PBEsol run on IrPdSi2 (P21/m) finished: density of states within about 0.2 eV of the Fermi level = 0.230 states/eV per atom
PBEsol run on CaYLuO₄ (Cmc2₁, No. 36) finished: mean electron effective mass = 0.76 m_e
SevenNet-l3i5 (machine-learned potential) run on ordered Zr₁.₅Ti₁.₅TaSi₄ (Pm, No. 6), neutral vacancy on the titanium sublattice (VTi) (site 2 of 3), 32-atom simulation cell, with respect to the elemental phases finished: formation energy = 3.12 eV
HSE06 run on HfMoO₄(1 0 0) surface (Cmmm, No. 65), 10.0 Å thin film finished: net magnetic moment = 0.33 μB/atom
r²SCAN-L run on Y₂Pd₄ZnSi₃ (P4̄m2, No. 115) finished: density of states within about 0.4 eV of the Fermi level = 0.544 states/eV per atom
r²SCAN+SOC run on BeHgZnS₃ (Imm2, No. 44) finished: volume = 19.5 Å³/atom
HSE06 run on Pt₅In (C2/m, No. 12), neutral vacancy on the indium sublattice (VIn), 36-atom host supercell, In-rich regime (remark: doubtful: it includes the strain energy of another functional's geometry) finished: formation energy = 3.36 eV
r²SCAN run on Li₃TbBi₂(101̄0) surface (P3̄m1, No. 164), 8.0 Å thin film finished: electron affinity = 3.44 eV
PBEsol run on LaYbSeS₂ (Cmc2₁, No. 36) finished: mean electron effective mass = 0.53 m_e
HSE06 run on NaAg₂TlSe₂(112̄0) surface (P3̄m1, No. 164), 6.7 Å thin film finished: calculated smallest direct gap = 1.543 eV
HSE12 run on V₂W (P6₃/mmc, No. 194) finished: calculated band gap = 0.00 eV
HISS run on CdI₂, 2D slab finished: ionization energy = 7.37 eV